Computed values

| Formula | Space group | System | measured | Functional | Result |
|---|---|---|---|---|---|
| TaNbSe2Te2 | P-6m2 | - | - | PBE+D3(BJ) | K_0 44 GPa |
| (110)-oriented zinc blende GaN surface | - | 6.4 Å slab | GaN (P63mc): ionisation energy = 7.5 eV (p-type; sum of electron affinity and band gap) | DFT (PBEsol) | IP 5.85 eV |